| crystal | symmetry | system | theory | remark | result |
|---|---|---|---|---|---|
| tetragonal Ru4Ta5W | P4/mmm | - | r²SCAN | - | lattice constant a 3.196 Å; lattice constant c 15.61 Å; density 15.55 g/cm³; mean distance to the nearest neighbour 2.733 Å; shortest distance between two atoms 2.721 Å |
| triclinic Cl3H4KMnO2 | P-1 | - | PBEsol+DMFT | - | largest lasting moment of a d shell in the paramagnet 4.869 μB; largest instantaneous moment of a d shell 4.882 μB |
| rhombohedral NaSe2Sm | R-3m | (11-20) slab, 6.3-Å-thick slab | GGA-PBEsol | - | magnetic moment 1.25 μB/atom |
| Cd2SSe | Pmm2 | neutral Se vacancy (site 1 of 3), 32-atom cell | evGW0@r2SCAN | - | computed widest gap near the Fermi level 2.137 eV; computed gap between filled and empty levels 2.137 eV |
| Bi2In2Sb2Te9 | - | substitutional Mg impurity at the Bi site in a sheet, 1 out of 4 | vdW-DF-cx | doubtful: it includes the strain energy of another functional's geometry | substitution energy -0.72 eV |
| Zn3SSeTe | Imm2 | - | GGA-PBEsol | - | computed smallest direct gap 1.051 eV |
| tetragonal AuLa3Zn2 | P4/mmm | (110) slab, 10.5-Å-thick slab | HSE | - | computed band gap 0.00 eV |
| hexagonal AsPdRh | P-62m | (10-10) slab, 22.3-Å-thick slab | HSE | - | computed band gap 0.00 eV |
| trigonal Cd3MgSe3Te | P3m1 | - | r²SCAN | - | lattice constant a 4.389 Å; lattice constant c 14.31 Å |
| orthorhombic Al2CuGaIr4 | Fmm2 | - | DFT-LDA | - | density of states within about 0.4 eV of the Fermi level 0.397 states/eV per atom |
| trigonal Al2In3N6Sc | P31m | - | MS2 | - | volume 13.5 Å³/atom |
| omega-B2W | - | substitutional Mn impurity at the W site, 1 out of 16 | HSE | - | substitution energy 2.37 eV |
| cubic AlSe8W4 | F-43m | substitutional Br impurity at the Se site (4-fold site), 1 out of 16 | DFT-LDA | doubtful: it includes the strain energy of another functional's geometry | substitution energy 0.09 eV |
| hexagonal AsAu2PSr2 | P-6m2 | neutral Li interstitial, 24-atom host supercell, chemical potentials taken from the elemental phases | HSE | doubtful: it includes the strain energy of another functional's geometry | formation energy 1.51 eV |
| tetragonal AuGaMg6 | I4/mmm | (100) slab, 9.8-Å-thick slab | HSE | doubtful: it includes the strain energy of another functional's geometry | surface energy 0.62 J/m2 |
| trigonal As2Mo9Nb3S6Se16 | P321 | middle one of the dopant pairs | MACE-MPA-0 (machine-learned potential) | doubtful: it includes the strain energy of another functional's geometry | interaction energy of the pair (negative for attraction) -0.267 eV |
| trigonal Ag2Cu | P-3m1 | substitutional Cd impurity at the Ag site (site 1 of 3), 1 out of 24 | N12 | - | density of states within about 0.4 eV of the Fermi level 0.269 states/eV per atom |
| hexagonal Ge2Ti | P6222 | (11-20) slab, 10.6-Å-thick slab | PET-MAD-S 1.6 (machine-learned potential) | - | surface energy 1.38 J/m2 |
| rock-salt GaTe | Fm-3m | Ge substituting for Ga, 1 in 27 | GGA-PBEsol | doubtful | density of states within about 0.4 eV of the Fermi level 0.454 states/eV per atom |
| trigonal MgSi2SrZn2 | P-3m1 | (11-20) slab, 4.2-Å-thick slab | HSE | doubtful: it includes the strain energy of another functional's geometry | surface energy 0.79 J/m2 |
| cubic Ba2NiO6U | Fm-3m | - | PBEsol+SOC | doubtful | largest spin moment on one atom 0.008 μB |
| cubic AuCaSnY | F-43m | substitutional Zr impurity at the Ca site, 25% Zr doping | rev-vdW-DF2 | - | density of states within about 0.4 eV of the Fermi level 0.601 states/eV per atom |
| cubic antiperovskite Ba3OSn | - | substitutional P impurity at the Sn site, 1 out of 7 | HSE | - | substitution energy 0.29 eV |
| rhombohedral Pd2Zn3 | R-3m | - | r²SCAN | doubtful | density of states within about 0.4 eV of the Fermi level 0.208 states/eV per atom |
| trigonal Ga3Ge2O14Sr3Ta | P321 | neutral Ge vacancy, cell size N_atoms = 46 | WC | - | net spin moment of the cell 2 μB; largest spin moment on one atom 1.003 μB |
| orthorhombic MgTe | Pmmn | (010) slab, 7.0-Å-thick slab | HSE | - | electron affinity 3.10 eV |
| tetragonal AlPd2Y2 | P4/mbm | (101) slab, 11.7-Å-thick slab | GGA-PBEsol | - | surface energy 1.36 J/m2 |
| orthorhombic N2OTaY | Pnma | - | GGA-PBEsol | - | lowest optical phonon at the zone centre (negative if imaginary) -97.29 cm⁻¹ |
| monoclinic MgSe2Zn | Cm | neutral Se vacancy (site 5 of 8), 32-atom host supercell, chemical potentials taken from the elemental phases | DFT-LDA | doubtful: it includes the strain energy of another functional's geometry | formation energy 3.70 eV |
| monoclinic La5Mg6Sr | C2/m | neutral Mg-on-La antisite (site 3 of 3), cell size N_atoms = 24 | r²SCAN | - | mean outward shift of the defect site's first shell of neighbours -0.199 Å; largest shift of a host atom 0.217 Å |
| monoclinic RhSn4 | C2/m | neutral Rh-on-Sn antisite, cell size N_atoms = 30 | LAK | - | density of states within about 0.4 eV of the Fermi level 0.386 states/eV per atom |
| orthorhombic Pb5Se2Te3 | Fmmm | - | HSE | - | computed widest gap near the Fermi level 0.932 eV; computed gap between filled and empty levels 0.932 eV |